[SevenNet-l3i5 (machine-learned potential)] Ni4Pt (space group I4/mmm): C44 = 113.0 GPa, Poisson's ratio from the Hill-averaged bulk and shear moduli = 0.349, isotropic aggregate VP = 5.306 km/s, polycrystalline transverse sound velocity = 2.555 km/s, Debye temperature from elastic constants = 373.4 K